DFT results

In₈Te₁₂S₃ (space group C2/c)
functional: r2SCAN+rVV10
calculated Kane energy at the minimum direct band gap: 3.26 eV

Fe₄O₅ (space group Cmcm)
functional: r2SCAN+U
calculated Kane energy at the minimum direct band gap: 0.00 eV
calculated offset of the absorption edge above Eg: 0.11 eV
birefringence value (Δn) at λ = 589 nm: 0.706
589 nm refractive index: 2.44